DFT results

Task: estimate the PBEsol result for Pd2GeSi (space group Pmc2_1) (uniaxial [001] strain of +2%, laterally clamped).
Answer: energy relative to the unstrained cell 4.226 meV/atom and uniaxial stress, positive in tension 4.163 GPa

Q: What does r2SCAN give for AgInAsCl (space group P3m1) (ε_biax = -2% in the (0001) plane)?
A: The energy relative to the unstrained cell is 5.945 meV/atom and the mean in-plane stress, positive in tension is -1.721 GPa.

Task: estimate the LDA result for a 2D sheet of zirconium disulfide (uniaxial strain of +0.75% parallel to the shortest primitive vector).
Answer: energy relative to the unstrained cell 0.546 meV/atom and uniaxial stress, positive in tension 0.614 N/m

Q: What does PBE give for Cd3Ga2SnO8 (space group Cm) (ε_biax = -2% in the (100) plane)?
A: The energy relative to the unstrained cell is 6.813 meV/atom and the mean in-plane stress, positive in tension is -4.030 GPa.

Task: estimate the LDA result for 2H-SnS2 (space group P-3m1) (+5.4% shear strain between [1-100] and [0001]).
Answer: energy relative to the unstrained cell 2.008 meV/atom and shear stress 0.495 GPa

Q: What does r2SCAN give for KRbAl2Ge2O8 (space group P3) (ε_biax = +3% in the (0001) plane, all other strains zero)?
A: The energy relative to the unstrained cell is 9.628 meV/atom and the mean in-plane stress, positive in tension is 3.363 GPa.

Q: What does bond-order (force field) give for Cd8Se3Te5 (space group Pm) ([010] axis strained uniaxially by -1.2%)?
A: The energy relative to the unstrained cell is 0.643 meV/atom and the uniaxial stress, positive in tension is -0.520 GPa.

Task: estimate the Tersoff (force field) result for SiO2 (space group C2/c) (-4.5% uniaxial strain along [010], other dimensions held).
Answer: energy relative to the unstrained cell 9.380 meV/atom and uniaxial stress, positive in tension -4.181 GPa

Q: What does PET-OMat-S (machine-learned potential) give for HfNbN2 (space group P4/mmm) ([100] axis strained uniaxially by +1%)?
A: The energy relative to the unstrained cell is 0.904 meV/atom and the uniaxial stress, positive in tension is 2.463 GPa.

Task: estimate the PBE+D4 result for NaAlTe2 (space group I4/mcm) ([100] axis strained uniaxially by +3%).
Answer: energy relative to the unstrained cell 0.257 meV/atom and uniaxial stress, positive in tension 0.137 GPa

Q: What does PBEsol give for W2MoSi6 (space group C222) (-0.5% biaxial strain in the (010) plane)?
A: The energy relative to the unstrained cell is 1.150 meV/atom and the mean in-plane stress, positive in tension is -2.691 GPa.

Q: What does LDA give for Ge9Si (space group R3m) ([11-20] axis strained uniaxially by +2%)?
A: The energy relative to the unstrained cell is 3.518 meV/atom and the uniaxial stress, positive in tension is 2.511 GPa.

Task: estimate the TPSS result for a 2D sheet of carbon (ε_biax = +0.5% in plane).
Answer: energy relative to the unstrained cell 1.387 meV/atom and mean in-plane stress, positive in tension 2.028 N/m

Task: estimate the MACE-MPA-0 (machine-learned potential) result for Nb4VC5 (space group R-3m) (ε_biax = +2% in the (11-20) plane).
Answer: energy relative to the unstrained cell 15.32 meV/atom and mean in-plane stress, positive in tension 10.86 GPa

Task: estimate the rigid-ion Morse (force field) result for MgZn3O4 (space group Pmm2) (ε_biax = -2% in the (001) plane).
Answer: energy relative to the unstrained cell 2.451 meV/atom and mean in-plane stress, positive in tension -1.758 GPa

Task: estimate the rev-vdW-DF2 result for CdH2O2 (space group P-3m1) ([11-20] axis strained uniaxially by +1.5%).
Answer: energy relative to the unstrained cell 0.485 meV/atom and uniaxial stress, positive in tension 1.206 GPa

Q: What does PBE give for In2AlP2As (space group P3m1) (ε_biax = +3% in the (0001) plane)?
A: The energy relative to the unstrained cell is 18.21 meV/atom and the mean in-plane stress, positive in tension is 3.656 GPa.

Q: What does PET-MAD-S 1.6+D3(BJ) (machine-learned potential) give for Sr2H2ClBr (space group P4mm) ([100] axis strained uniaxially by -0.8%)?
A: The energy relative to the unstrained cell is 0.236 meV/atom and the uniaxial stress, positive in tension is -0.451 GPa.

Task: estimate the PET-OMAD-S (machine-learned potential) result for Ba2TiSnO6 (space group P4/mmm) (ε_biax = +1% in the (001) plane).
Answer: energy relative to the unstrained cell 2.537 meV/atom and mean in-plane stress, positive in tension 2.998 GPa

Q: What does r2SCAN give for Ga2NAs (space group P3m1) (ε_biax = +1.2% in the (0001) plane)?
A: The energy relative to the unstrained cell is 2.885 meV/atom and the mean in-plane stress, positive in tension is 2.348 GPa.

Task: estimate the PET-OMat-S (machine-learned potential) result for HfZrCo6B (space group P4mm) (ε_biax = -3.6% in the (100) plane, all other strains zero).
Answer: energy relative to the unstrained cell 48.45 meV/atom and mean in-plane stress, positive in tension -19.66 GPa

Q: What does PBE+D3(BJ) give for W2S3Se (space group P3m1) (-1% biaxial strain in the (0001) plane)?
A: The energy relative to the unstrained cell is 3.261 meV/atom and the mean in-plane stress, positive in tension is -2.953 GPa.

Q: What does PET-MAD-S 1.6 (machine-learned potential) give for GaAl6As7 (space group R3m) (+1.12% shear strain between [0001] and [1-100])?
A: The energy relative to the unstrained cell is 0.300 meV/atom and the shear stress is 0.384 GPa.

Q: What does PBE give for O3-NaScO2 ([0001] axis strained uniaxially by +1.2%)?
A: The energy relative to the unstrained cell is 0.759 meV/atom and the uniaxial stress, positive in tension is 1.916 GPa.

Task: estimate the r²SCAN+D3(BJ)-ATM result for GaAl3As4 (space group Amm2) ([100] axis strained uniaxially by +1.5%).
Answer: energy relative to the unstrained cell 1.854 meV/atom and uniaxial stress, positive in tension 1.746 GPa

Q: What does Tersoff (force field) give for Ge3Si (space group P-4m2) (ε_biax = -3% in the (100) plane, all other strains zero)?
A: The energy relative to the unstrained cell is 26.92 meV/atom and the mean in-plane stress, positive in tension is -7.000 GPa.

Q: What does SevenNet-0 (machine-learned potential) give for Rh2O3(II)-type gallium oxide (ε_biax = -2.4% in the (001) plane)?
A: The energy relative to the unstrained cell is 13.68 meV/atom and the mean in-plane stress, positive in tension is -9.622 GPa.

Task: estimate the PET-MAD-S 1.6+D3(BJ) (machine-learned potential) result for Cd3Hg2S3Se2 (space group R3m) (ε_biax = -0.5% in the (0001) plane).
Answer: energy relative to the unstrained cell 0.321 meV/atom and mean in-plane stress, positive in tension -0.401 GPa

Q: What does PBEsol give for Ga4Al4N7P (space group Cm) (+2.4% biaxial strain in the (010) plane)?
A: The energy relative to the unstrained cell is 14.31 meV/atom and the mean in-plane stress, positive in tension is 7.856 GPa.

Task: estimate the PBEsol result for Sr2HfTiO6 (space group Fm-3m) (ε_biax = +2% in the (001) plane) (remark: doubtful).
Answer: energy relative to the unstrained cell 11.50 meV/atom

Q: What does LDA give for HgZnSe2 (space group R3m) (ε_biax = +1.6% in the (11-20) plane)?
A: The energy relative to the unstrained cell is 3.744 meV/atom and the mean in-plane stress, positive in tension is 1.583 GPa.

Q: What does PET-OMat-S (machine-learned potential) give for rock-salt InN (space group Fm-3m) (+0.75% shear strain between [110] and [001])?
A: The energy relative to the unstrained cell is 0.294 meV/atom and the shear stress is 0.916 GPa.